Simulation summary

| Crystal | Symmetry | Case | Functional | Surface energy [J/m2] |
|---|---|---|---|---|
| CsCl-type OsTi | - | (221)-oriented surface | r²SCAN | 3.47 |
| K2TiO3 | Cmcm | (001) surface | r2SCAN+rVV10 | 0.78 |
| MgRb4Cl6 | R-3c, no. 167 | (12-32)-oriented surface | r2SCAN+rVV10 | 0.31 |
| ZrHf5C6 | C2/m, no. 12 | (131)-oriented surface | r²SCAN | 1.84 |